Relaxed structures from a DFT study of interstitial O near the interface of Hf0.5Zr0.5O2/SiO2 on Si(001)

They can include metastable forms and reference structures, such as a clean host or a free molecule. Learned potentials proposed many of the starting structures, and made any amorphous part.

A periodic cell (H4Hf17O131Si122Zr16, charge -2), relaxed in r2SCAN:
290
Lattice="10.8885 0 0 0 10.8885 0 1.0861 -0.355 38.0228" pbc="T T T"
O 2.863 2.731 0.227
Si 4.035 3.865 0.337
Si 2.025 7.055 0.342
O 8.332 8.139 0.264
Si 9.474 9.295 0.275
Si 1.595 1.724 0.408
Si 4.129 9.405 0.43
Si 7.235 6.966 0.502
Si 7.516 1.823 0.568
Si 9.197 3.595 0.604
Si 0.263 8.154 1.532
Si 2.841 0.06 1.627
Si 8.489 0.043 1.723
Si 5.69 2.795 1.685
Si 3.023 5.482 1.736
Si 5.652 8.192 1.745
Si 8.331 5.389 1.823
Si 0.108 2.764 1.852
Si 4.285 1.384 2.993
Si 9.809 6.807 3.005
Si 1.545 9.531 3.003
Si 7.045 9.581 3.05
Si 1.563 4.162 3.076
Si 4.349 6.816 3.137
Si 9.79 1.308 3.205
Si 6.943 4.114 3.183
Si 5.64 0.028 4.397
Si 2.937 2.747 4.385
Si 2.923 8.198 4.401
Si 8.418 8.176 4.374
Si 8.361 2.714 4.463
Si 0.224 5.494 4.453
Si 5.652 5.479 4.546
Si 0.267 10.842 4.496
Si 1.615 1.378 5.797
Si 6.99 1.365 5.798
Si 4.26 4.088 5.814
Si 9.743 4.1 5.794
Si 1.58 6.848 5.796
Si 7.069 6.847 5.814
Si 4.295 9.549 5.78
Si 9.746 9.505 5.805
Si 8.372 -0.001 7.13
Si 0.224 2.732 7.147
Si 2.958 0.024 7.174
Si 5.644 2.734 7.152
Si 2.919 5.475 7.152
Si 8.399 5.457 7.178
Si 0.214 8.163 7.176
Si 5.672 8.196 7.154
Si 4.321 1.385 8.541
Si 9.725 1.364 8.493
Si 1.57 4.117 8.51
Si 7.006 4.087 8.514
Si 4.304 6.812 8.51
Si 1.577 9.532 8.515
Si 7.037 9.55 8.523
Si 9.752 6.812 8.554
Si 11.063 -0.019 9.849
Si 5.7 0.028 9.887
Si 8.354 2.709 9.87
Si 2.961 2.787 9.859
Si 5.655 5.447 9.883
Si 11.103 5.443 9.904
Si 2.957 8.182 9.874
Si 8.374 8.178 9.899
Si 1.567 1.383 11.098
Si 9.688 4.083 11.219
Si 1.591 6.821 11.236
Si 6.996 6.814 11.247
Si 4.359 9.538 11.217
Si 7.032 1.362 11.308
Si 4.323 4.106 11.297
Si 9.712 9.538 11.289
Si 2.973 0.086 12.425
Si 11.063 2.655 12.461
Si 2.968 5.515 12.629
Si 8.342 5.455 12.604
Si 11.114 8.17 12.601
Si 8.333 -0.038 12.718
Si 5.683 2.73 12.685
Si 5.684 8.181 12.652
Si 1.533 4.042 13.738
Si 1.674 9.605 13.766
Si 4.283 1.312 13.958
Si 9.785 1.322 13.957
Si 9.737 6.811 13.956
Si 7.015 4.117 14.065
Si 4.26 6.918 14.072
Si 7.005 9.48 14.177
Si 2.627 2.517 15.098
Si 10.942 5.182 15.105
Si 0.558 0.174 15.189
Si 8.725 2.957 15.232
Si 3.283 8.772 15.246
Si 5.846 5.761 15.35
Si 5.1 10.4 15.267
Si 8.245 7.846 15.484
O 1.567 1.385 15.615
O 9.847 4.078 15.689
O 7.061 6.765 15.779
H 0.85 5.816 16.176
O 3.049 3.326 16.433
O 8.175 2.177 16.551
O 11.205 10.236 16.58
H 5.378 -0.055 16.665
O 5.094 5.415 16.744
O 2.493 8.647 16.701
O 8.923 8.116 16.95
Si 1.291 9.358 17.57
O 6.461 3.555 17.871
Si 2.569 3.383 17.989
O 10.01 5.92 17.97
Si 7.841 2.721 18.054
O 1.047 3.989 18.062
Si 5.304 4.653 18.159
Si 9.782 7.51 18.214
O 11.234 8.229 18.224
O 9.212 3.487 18.504
O 2.637 1.898 18.587
O 3.812 4.211 18.65
Si 10.486 4.514 18.665
O 1.981 10.265 18.703
O 7.413 1.517 19.006
O 5.947 5.58 19.303
Si 2.058 0.756 19.574
O 8.995 7.776 19.615
O 11.432 1.232 19.92
O 6.619 10.093 20.024
O 10.741 4.789 20.213
Si 7.494 0.557 20.31
O 9.096 0.272 20.451
Si 6.399 5.224 20.836
O 2.94 0.586 20.896
O 7.843 4.55 21.047
Si 10.359 1.032 21.098
Si 9.209 8.04 21.222
O 5.29 4.185 21.441
Hf 5.978 8.826 21.398
O 6.41 6.71 21.494
O 10.427 8.971 21.517
O 7.054 1.237 21.688
O 3.261 5.762 21.693
O 4.11 8.235 21.787
O 10.035 2.443 21.886
Zr 9.736 4.494 21.863
O 9.332 6.627 22.05
O 7.894 8.641 22.055
O 2.873 3.144 22.174
Si 3.901 4.373 22.225
O 1.535 7.663 22.202
O 10.979 0.287 22.392
Si 3.023 7.199 22.389
O 5.359 10.31 22.638
Hf 3.167 1.05 22.832
O 11.33 4.817 23.16
Zr 0.679 9.222 23.164
O 2.566 9.962 23.288
Zr 7.62 6.7 23.383
Hf 6.578 0.87 23.606
O 4.89 1.968 23.59
O 1.6 1.825 23.757
O 6.469 5.065 23.768
O 3.85 4.61 23.877
O 8.883 4.912 23.929
Hf 10.443 1.551 24.028
O 8.433 1.975 24.009
O 5.887 7.692 24.004
O 3.381 7.241 24.056
Hf 1.86 3.836 24.22
Zr 4.407 9.251 24.216
O 11.519 7.841 24.737
Zr 10.468 6.03 24.805
O 8.816 7.511 24.794
O 10.643 10.63 24.801
Zr 7.51 3.645 25.012
Hf 5.054 5.967 24.983
O 6.229 10.177 24.964
O 3.696 0.338 25.076
O 11.011 3.114 25.291
O 6.564 1.737 25.521
O 1.442 5.491 25.503
Zr 4.548 2.244 25.795
O 5.6 4.067 25.897
O 2.702 3.051 25.959
Hf 2.175 7.32 26.126
O 3.728 8.787 26.127
O 6.776 6.274 26.218
O 3.819 6.071 26.553
O 8.62 9.784 26.582
O 9.827 6.002 26.663
Hf 8.344 7.604 26.811
O 1.482 0.796 26.875
O 8.055 3.79 26.873
O 1.265 9.129 26.95
Hf 10.518 10.459 26.865
Zr 6.746 10.575 26.895
Zr 3.023 10.495 27.019
O 9.992 1.507 27.095
Hf 0.947 2.737 27.239
O 4.701 0.906 27.352
O 6.627 8.643 27.568
Zr 6.5 4.916 27.858
O 7.356 1.187 28.028
O 1.936 6.882 28.14
O 9.963 7.93 28.114
O 10.412 3.948 28.251
Hf 8.883 2.533 28.431
O 2.246 3.749 28.449
O 4.876 3.755 28.378
Zr 3.422 5.411 28.578
O 7.991 6.252 28.555
Hf 9.908 5.856 28.867
O 5.255 6.366 28.888
O 10.579 10.359 28.936
O 2.644 9.767 29.011
Zr 11.68 8.522 29.078
Zr 5.737 1.887 29.309
O 7.293 3.558 29.331
O 5.358 10.217 29.29
O 1.002 1.812 29.384
Hf 5.917 8.21 29.424
O 3.843 1.446 30.027
O 11.048 6.926 30.226
O 9.383 1.998 30.311
Hf 2.393 2.883 30.321
O 3.057 5.024 30.506
O 7.489 8.292 30.504
Hf 3.761 10.31 30.498
O 6.902 1.293 30.638
Zr 10.862 0.53 30.67
O 9.429 4.736 30.755
O 4.527 8.422 30.936
O 11.667 9.376 31.011
Zr 7.695 3.096 31.43
O 5.542 3.175 31.38
O 0.947 3.786 31.506
O 1.963 0.915 31.689
Si 10.461 4.515 31.955
Si 7.701 8.483 32.088
Hf 11.118 7.886 32.242
O 7.223 4.97 32.253
O 2.374 7.267 32.308
O 9.766 0.205 32.362
O 3.186 3.326 32.431
O 9.155 7.936 32.422
Zr 2.355 5.214 32.483
O 7.372 10.002 32.512
Si 4.703 2.827 32.684
O 11.13 5.815 32.685
O 3.366 9.914 32.681
O 6.508 7.622 32.865
Si 2.865 0.546 33.014
O 4.355 1.247 32.998
O 7.71 1.823 32.985
O 4.771 5.974 33.041
Hf 4.093 7.937 32.975
Si 8.314 0.327 33.058
O 9.839 3.554 33.141
Si 6.424 5.955 33.192
O 5.361 3.49 34.035
O 11.245 8.741 34.051
O 2.053 0.777 34.381
O 2.383 5.292 34.478
O 8.277 0.084 34.699
O 7.193 5.912 34.656
Si 10.035 3.452 34.774
O 3.437 7.688 34.877
O 11.553 2.873 35.17
O 9.688 4.935 35.336
O 8.875 2.543 35.426
O 9.305 7.489 35.398
Si 1.997 1.943 35.508
O 3.504 2.573 35.531
Si 5.117 2.876 35.511
Si 2.472 6.529 35.497
Si 10.791 8.181 35.473
Si 7.836 1.31 35.643
O 6.23 1.677 35.647
Si 8.532 6.072 35.551
O 11.881 7.071 35.922
O 10.801 9.283 36.719
O 5.442 3.86 36.788
O 1.884 1.244 36.993
O 2.941 5.924 36.957
O 7.95 5.969 37.084
O 8.133 0.831 37.17
H 10.783 3.69 37.314
H 5.87 9.632 37.254
O 4.127 7.922 37.992

A periodic cell (H4Hf17O131Si122Zr16, charge -2), relaxed in r2SCAN:
290
Lattice="10.8885 0 0 0 10.8885 0 1.0861 -0.355 38.0228" pbc="T T T"
O 2.828 2.738 0.184
Si 3.999 3.874 0.288
Si 1.993 7.062 0.34
O 8.294 8.128 0.264
Si 9.438 9.284 0.281
Si 1.562 1.732 0.387
Si 4.1 9.409 0.421
Si 7.191 6.964 0.508
Si 7.485 1.815 0.552
Si 9.165 3.591 0.59
Si 0.232 8.155 1.532
Si 2.81 0.068 1.609
Si 5.654 2.801 1.648
Si 8.457 0.041 1.717
Si 2.998 5.482 1.716
Si 5.617 8.199 1.744
Si 0.079 2.766 1.838
Si 8.302 5.386 1.811
Si 4.255 1.393 2.971
Si 9.778 6.805 2.997
Si 1.517 9.539 2.992
Si 7.014 9.584 3.046
Si 1.536 4.165 3.059
Si 4.317 6.815 3.127
Si 9.762 1.31 3.193
Si 6.91 4.11 3.163
Si 5.609 0.038 4.383
Si 8.331 2.716 4.447
Si 2.91 2.752 4.37
Si 0.199 5.496 4.441
Si 2.894 8.202 4.388
Si 8.39 8.178 4.365
Si 0.24 -0.042 4.485
Si 5.626 5.48 4.531
Si 1.589 1.384 5.784
Si 6.963 1.37 5.785
Si 4.233 4.092 5.8
Si 9.716 4.103 5.779
Si 7.042 6.849 5.802
Si 1.553 6.854 5.784
Si 9.72 9.509 5.793
Si 4.268 9.554 5.766
Si 8.347 0.005 7.117
Si 5.618 2.741 7.139
Si 11.087 2.738 7.133
Si 2.895 5.482 7.138
Si 5.647 8.202 7.139
Si 2.933 0.031 7.16
Si 8.374 5.462 7.165
Si 11.077 8.169 7.164
Si 4.297 1.39 8.528
Si 9.701 1.371 8.48
Si 1.546 4.125 8.496
Si 6.981 4.093 8.501
Si 4.28 6.82 8.496
Si 9.728 6.818 8.541
Si 1.554 9.539 8.501
Si 7.014 9.555 8.51
Si 11.041 -0.011 9.836
Si 2.939 2.796 9.844
Si 5.679 0.036 9.873
Si 8.331 2.718 9.856
Si 5.633 5.457 9.87
Si 11.081 5.452 9.891
Si 2.936 8.192 9.86
Si 8.352 8.185 9.887
Si 1.544 1.392 11.082
Si 9.665 4.095 11.205
Si 1.57 6.831 11.223
Si 6.976 6.822 11.236
Si 4.341 9.546 11.203
Si 7.012 1.37 11.295
Si 4.303 4.115 11.283
Si 9.691 9.546 11.276
Si 2.955 0.099 12.406
Si 11.04 2.665 12.444
Si 2.95 5.527 12.614
Si 8.323 5.466 12.597
Si 5.668 8.192 12.641
Si 11.096 8.181 12.588
Si 8.314 -0.028 12.706
Si 5.666 2.741 12.671
Si 1.51 4.054 13.716
Si 1.66 9.618 13.747
Si 4.264 1.324 13.941
Si 9.767 1.333 13.944
Si 9.719 6.826 13.948
Si 7 4.123 14.058
Si 4.245 6.926 14.057
Si 6.99 9.491 14.168
Si 2.609 2.537 15.075
Si 10.924 5.192 15.091
Si 0.547 0.19 15.169
Si 8.71 2.962 15.231
Si 3.269 8.783 15.224
Si 5.834 5.773 15.338
Si 5.082 10.413 15.25
Si 8.234 7.861 15.485
O 1.553 1.403 15.598
O 9.831 4.088 15.676
O 7.049 6.777 15.762
H 0.835 5.827 16.16
O 3.035 3.37 16.393
H 5.356 -0.042 16.649
O 8.173 2.18 16.553
O 11.189 10.245 16.553
O 5.087 5.429 16.733
O 2.479 8.656 16.675
O 8.902 8.128 16.956
Si 1.28 9.37 17.543
O 6.464 3.572 17.853
Si 2.565 3.415 17.953
O 1.046 4.024 18.038
O 9.997 5.939 17.966
Si 7.842 2.736 18.056
Si 5.308 4.67 18.148
Si 9.775 7.529 18.217
O 11.229 8.242 18.201
O 2.619 1.917 18.515
O 9.217 3.502 18.491
O 3.815 4.219 18.631
Si 10.486 4.534 18.654
O 1.965 10.286 18.667
O 7.414 1.551 19.031
O 5.956 5.6 19.284
Si 2.051 0.786 19.517
O 9.024 7.805 19.633
O 11.431 1.267 19.886
O 6.622 10.121 20.041
O 10.751 4.799 20.201
Si 7.498 0.58 20.33
O 9.103 0.291 20.457
O 2.964 0.633 20.819
Si 6.412 5.26 20.82
O 7.855 4.578 21.029
Si 10.374 1.054 21.079
Si 9.226 8.068 21.244
O 5.3 4.225 21.426
Hf 5.962 8.866 21.422
O 6.426 6.736 21.485
O 4.103 8.241 21.531
O 3.237 5.801 21.626
O 10.426 9.01 21.571
O 7.055 1.251 21.712
O 10.033 2.454 21.88
Zr 9.743 4.514 21.851
O 2.892 3.184 22.125
O 9.366 6.645 22.061
O 7.904 8.651 22.063
Si 3.896 4.434 22.176
O 1.579 7.759 22.172
Si 3.07 7.266 22.299
O 11.043 0.324 22.358
Hf 3.209 1.111 22.736
O 5.314 10.341 22.657
O 11.342 4.809 23.148
Zr 0.741 9.277 23.17
O 2.644 10.065 23.337
Zr 7.623 6.745 23.366
Hf 6.546 0.891 23.628
O 4.854 1.946 23.646
O 1.649 1.84 23.73
O 3.85 4.681 23.821
O 6.484 5.114 23.764
O 8.891 4.907 23.925
Hf 10.472 1.581 23.99
O 8.43 1.981 24.029
O 3.443 7.309 23.954
O 5.907 7.743 23.988
Hf 1.914 3.84 24.199
Zr 4.419 9.363 24.355
O 11.534 7.875 24.734
O 10.728 -0.205 24.797
Zr 10.478 6.045 24.762
O 8.82 7.508 24.799
Hf 5.046 6.017 24.938
Zr 7.518 3.65 24.989
O 6.336 10.173 24.952
O 11.042 3.098 25.268
O 3.844 0.267 25.397
O 1.441 5.49 25.471
O 6.562 1.727 25.589
O 5.627 4.095 25.833
O 2.732 3.051 25.93
Zr 4.584 2.25 26.105
Hf 2.136 7.311 26.137
O 3.678 8.682 26.12
O 6.74 6.312 26.263
O 3.79 6.041 26.522
O 8.735 9.789 26.531
O 9.86 6.015 26.637
Hf 8.375 7.61 26.813
O 8.048 3.735 26.887
Hf 10.63 10.508 26.871
Zr 6.916 10.621 26.866
O 1.576 0.79 27.027
O 10.005 1.53 27.08
O 1.299 9.102 27.053
Hf 0.961 2.69 27.188
Zr 3.142 10.32 27.282
O 4.877 0.816 27.58
O 6.768 8.725 27.651
Zr 6.502 4.846 27.785
O 4.924 3.467 28.124
O 7.421 1.152 28.192
O 1.875 6.824 28.15
O 9.945 7.897 28.154
O 10.417 3.973 28.262
O 2.267 3.672 28.409
Hf 8.936 2.532 28.474
Zr 3.313 5.381 28.5
O 7.999 6.158 28.535
O 4.392 9.306 28.625
Hf 9.935 5.874 28.842
O 5.224 6.164 28.891
O 10.438 10.359 28.929
Zr 11.615 8.577 29.159
Hf 5.798 8.036 29.317
O 2.236 10.104 29.299
Zr 5.701 1.818 29.351
O 11.671 1.918 29.441
O 7.275 3.486 29.428
O 3.724 1.521 29.971
O 5.762 0.008 30.161
Hf 2.297 2.871 30.32
O 11.039 6.907 30.27
O 9.173 1.936 30.394
O 2.984 5.026 30.434
Hf 3.894 10.282 30.434
O 7.35 8.164 30.494
Zr 10.835 0.499 30.687
O 9.467 4.723 30.825
O 4.603 8.396 31.004
O 11.406 9.373 31.089
O 5.748 2.772 31.343
Zr 7.84 3.311 31.476
O 1.814 1.052 31.74
O 0.986 3.791 31.669
Si 10.504 4.543 32.037
Si 7.631 8.443 32.037
O 7.099 5.055 32.21
O 3.362 3.373 32.275
O 2.342 7.261 32.288
Hf 11.018 7.846 32.281
O 9.057 7.833 32.419
O 7.445 10 32.392
O 9.823 0.281 32.453
Zr 2.44 5.223 32.494
Si 4.765 2.683 32.626
O 3.212 9.907 32.575
O 7.648 1.773 32.743
O 11.136 5.816 32.796
Si 8.32 0.329 33.004
Si 2.745 0.532 32.967
O 4.266 1.175 32.994
O 4.701 5.993 33.048
O 6.446 7.681 32.951
Hf 4.027 7.999 32.96
O 9.726 3.585 33.143
Si 6.345 6.023 33.22
O 5.388 3.395 33.97
O 11.167 8.741 34.068
O 2 0.733 34.384
O 2.393 5.268 34.489
O 8.154 0.109 34.638
O 7.146 5.876 34.654
Si 9.959 3.434 34.782
O 3.379 7.702 34.881
O 11.475 2.841 35.142
O 8.761 2.535 35.371
O 9.625 4.909 35.368
O 9.252 7.468 35.416
Si 1.94 1.923 35.479
O 3.441 2.583 35.466
Si 5.059 2.857 35.468
Si 2.438 6.524 35.493
Si 10.741 8.158 35.484
Si 7.752 1.288 35.643
Si 8.474 6.057 35.568
O 6.147 1.641 35.669
O 11.829 7.034 35.904
O 5.384 3.864 36.729
O 10.767 9.261 36.725
O 1.844 1.254 36.977
O 2.901 5.928 36.959
O 7.88 5.966 37.095
O 8.111 0.807 37.151
H 5.845 9.628 37.243
H 10.751 3.677 37.297
O 4.097 7.926 37.985

A periodic cell (H4Hf17O131Si122Zr16), relaxed in r2SCAN:
290
Lattice="10.8885 0 0 0 10.8885 0 1.0861 -0.355 38.0228" pbc="T T T"
O 2.863 2.741 0.147
O 8.322 8.122 0.211
Si 4.035 3.872 0.309
Si 9.46 9.282 0.284
Si 1.598 1.74 0.392
Si 1.998 7.049 0.405
Si 4.102 9.385 0.421
Si 7.205 6.98 0.518
Si 7.505 1.808 0.576
Si 9.18 3.586 0.606
Si 2.828 0.06 1.606
Si 0.241 8.159 1.56
Si 8.479 0.033 1.726
Si 5.675 2.793 1.668
Si 3.028 5.469 1.746
Si 0.106 2.766 1.839
Si 8.315 5.391 1.809
Si 5.633 8.204 1.754
Si 4.27 1.384 2.979
Si 9.787 6.802 3.011
Si 1.536 9.545 3.005
Si 1.556 4.157 3.077
Si 4.345 6.814 3.143
Si 7.033 9.582 3.057
Si 9.789 1.307 3.196
Si 6.931 4.112 3.171
Si 5.628 0.037 4.392
Si 2.928 2.743 4.382
Si 8.355 2.715 4.449
Si 0.216 5.494 4.449
Si 2.915 8.202 4.396
Si 8.404 8.175 4.379
Si 0.259 -0.04 4.498
Si 5.649 5.476 4.546
Si 1.608 1.381 5.798
Si 6.984 1.372 5.789
Si 4.252 4.088 5.808
Si 9.735 4.1 5.787
Si 7.06 6.846 5.817
Si 1.571 6.853 5.789
Si 9.738 9.508 5.801
Si 4.287 9.553 5.775
Si 8.364 0.006 7.121
Si 0.216 2.737 7.143
Si 5.638 2.739 7.145
Si 2.913 5.48 7.142
Si 5.663 8.201 7.149
Si 2.952 0.027 7.17
Si 8.395 5.459 7.175
Si 0.207 8.168 7.17
Si 4.317 1.389 8.533
Si 9.718 1.37 8.486
Si 1.564 4.125 8.502
Si 6.999 4.092 8.507
Si 4.296 6.817 8.502
Si 9.747 6.818 8.547
Si 1.571 9.537 8.508
Si 7.031 9.556 8.514
Si 11.057 -0.012 9.84
Si 2.957 2.794 9.847
Si 5.697 0.035 9.878
Si 8.348 2.717 9.862
Si 5.65 5.455 9.873
Si 11.1 5.453 9.895
Si 2.952 8.189 9.867
Si 8.37 8.186 9.889
Si 1.563 1.391 11.084
Si 9.684 4.095 11.206
Si 1.586 6.83 11.23
Si 6.992 6.824 11.236
Si 4.357 9.545 11.206
Si 7.029 1.369 11.299
Si 4.319 4.113 11.285
Si 9.707 9.546 11.281
Si 2.971 0.097 12.41
Si 11.059 2.665 12.444
Si 2.966 5.523 12.616
Si 8.342 5.47 12.592
Si 5.683 8.192 12.641
Si 11.111 8.183 12.593
Si 8.331 -0.028 12.711
Si 5.681 2.738 12.673
Si 1.526 4.051 13.72
Si 1.674 9.618 13.753
Si 4.282 1.32 13.944
Si 9.786 1.336 13.945
Si 7.018 4.128 14.048
Si 9.734 6.827 13.951
Si 4.259 6.925 14.055
Si 7.001 9.493 14.17
Si 2.625 2.529 15.073
Si 10.94 5.193 15.089
Si 0.564 0.195 15.172
Si 8.732 2.976 15.216
Si 3.282 8.776 15.225
Si 5.854 5.775 15.324
Si 5.093 10.409 15.256
Si 8.24 7.861 15.479
O 1.571 1.402 15.626
O 9.849 4.093 15.702
O 7.061 6.776 15.784
H 0.847 5.824 16.166
O 3.06 3.359 16.401
O 8.182 2.201 16.548
O 11.2 10.248 16.566
H 5.365 -0.048 16.658
O 5.108 5.417 16.728
O 2.485 8.638 16.685
O 8.904 8.129 16.966
Si 1.287 9.36 17.532
Si 2.586 3.41 17.948
O 6.474 3.569 17.914
Si 7.86 2.739 18.042
O 10.012 5.94 17.989
O 1.063 4.007 18.061
Si 5.31 4.669 18.137
Si 9.781 7.532 18.207
O 11.228 8.255 18.234
O 2.657 1.919 18.543
O 9.227 3.499 18.525
O 3.821 4.226 18.645
Si 10.501 4.527 18.639
O 1.982 10.268 18.676
O 7.456 1.536 19.017
O 5.939 5.609 19.295
Si 2.063 0.773 19.495
O 9.017 7.783 19.644
O 11.445 1.264 19.875
O 6.637 10.113 20.023
O 10.757 4.79 20.206
Si 7.52 0.573 20.301
O 9.116 0.263 20.483
O 2.949 0.607 20.832
Si 6.391 5.238 20.809
Si 10.396 1.038 21.06
O 7.841 4.584 21.069
Si 9.207 8.039 21.241
O 5.299 4.194 21.44
Hf 5.982 8.837 21.362
O 6.382 6.707 21.512
O 10.386 8.997 21.607
O 7.068 1.24 21.694
O 3.248 5.787 21.675
Zr 9.742 4.501 21.817
O 4.127 8.256 21.823
O 10.049 2.431 21.888
O 2.881 3.159 22.142
O 9.351 6.628 22.087
O 7.87 8.617 22.065
Si 3.898 4.398 22.184
O 1.557 7.72 22.188
O 11.085 0.315 22.345
Si 3.033 7.219 22.386
O 5.383 10.3 22.643
Hf 3.175 1.071 22.727
O 11.325 4.805 23.165
Zr 0.715 9.256 23.16
O 2.625 10.03 23.337
Zr 7.597 6.674 23.356
Hf 6.593 0.849 23.587
O 4.878 1.905 23.647
O 1.65 1.833 23.754
O 3.851 4.621 23.843
O 6.475 5.04 23.82
Hf 10.471 1.578 23.946
O 8.443 1.972 24.021
O 8.876 4.884 23.95
O 3.356 7.235 24.065
O 5.873 7.644 24.064
Hf 1.886 3.841 24.195
Zr 4.43 9.26 24.261
O 11.495 7.845 24.722
O 10.678 -0.215 24.788
Zr 10.445 6.027 24.777
O 8.762 7.488 24.807
O 6.31 10.138 24.946
Zr 7.531 3.617 25.026
Hf 5.033 5.94 24.983
O 3.799 0.258 25.308
O 11.026 3.076 25.276
O 1.405 5.475 25.507
O 6.613 1.675 25.581
Zr 4.548 2.153 25.845
O 2.732 3.052 25.94
O 5.617 4.028 25.915
Hf 2.15 7.32 26.074
O 3.718 8.712 26.139
O 6.719 6.293 26.309
O 3.772 6.014 26.549
O 8.709 9.793 26.546
O 9.776 5.979 26.65
Zr 6.905 -0.242 26.82
Hf 8.319 7.62 26.798
Hf 10.625 10.495 26.825
O 8.028 3.711 26.944
O 1.554 0.791 26.973
O 1.274 9.089 26.962
O 9.994 1.501 27.118
Hf 0.971 2.693 27.163
Zr 3.167 10.368 27.234
O 4.875 0.926 27.493
O 6.663 8.756 27.613
Zr 6.529 4.915 27.833
O 1.881 6.862 28.13
O 9.911 7.882 28.098
O 7.339 1.109 28.336
O 10.427 3.943 28.274
O 2.291 3.629 28.427
O 4.929 3.661 28.374
Hf 8.954 2.514 28.492
Zr 3.299 5.385 28.509
O 7.973 6.197 28.602
Hf 9.905 5.85 28.832
O 4.376 9.534 28.786
O 5.169 6.235 28.903
Zr 11.578 8.503 29.043
O 10.37 10.291 28.98
O 2.071 10.153 29.069
Zr 5.728 2.06 29.247
Hf 5.68 8.107 29.303
O 7.333 3.518 29.444
O 11.696 1.909 29.511
O 3.727 1.586 29.737
O 11 6.928 30.224
O 9.223 1.904 30.394
Hf 2.259 2.956 30.378
O 2.826 5.061 30.437
O 7.225 8.371 30.439
O 4.593 0.675 30.496
Zr 10.873 0.439 30.632
Hf 3.279 9.958 30.585
O 9.565 4.684 30.825
O 4.427 8.352 31.007
O 0.999 9.302 31.053
O 5.85 2.727 31.347
Zr 7.932 3.303 31.518
O 2.108 0.875 31.634
O 1.031 3.694 31.828
Si 7.632 8.504 31.981
Si 10.56 4.534 32.078
O 3.49 3.371 32.178
O 7.145 5.063 32.156
O 9.112 7.95 32.216
Hf 11.097 7.859 32.267
O 9.86 0.128 32.366
O 2.409 7.248 32.404
O 7.406 10.046 32.401
Zr 2.534 5.22 32.581
O 7.776 1.764 32.748
Si 4.87 2.686 32.654
O 11.205 5.845 32.75
O 3.309 9.874 32.819
O 6.485 7.669 32.885
Si 8.389 0.298 33.021
Si 2.895 0.545 33.057
O 4.751 5.97 33.059
Hf 4.099 7.971 33.117
O 4.374 1.224 33.157
O 9.726 3.638 33.178
Si 6.404 6.004 33.2
O 5.463 3.451 33.972
O 11.159 8.741 34.034
O 1.981 0.856 34.33
O 2.421 5.233 34.537
O 8.254 0.112 34.644
O 7.191 5.884 34.62
Si 9.983 3.471 34.837
O 3.433 7.625 34.961
O 11.51 2.91 35.15
O 8.792 2.545 35.373
O 3.489 2.634 35.437
O 9.645 4.948 35.391
O 9.251 7.497 35.355
Si 1.979 1.993 35.497
Si 5.117 2.876 35.48
Si 10.743 8.173 35.477
O 6.197 1.642 35.615
Si 8.487 6.088 35.587
Si 2.434 6.48 35.571
Si 7.801 1.285 35.66
O 11.82 7.023 35.843
O 5.449 3.864 36.738
O 10.801 9.26 36.711
O 1.889 1.28 36.956
O 2.845 5.891 37.028
O 7.866 6.011 37.085
O 8.138 0.805 37.157
H 5.835 9.59 37.226
H 10.749 3.655 37.3
O 4.106 7.889 37.978
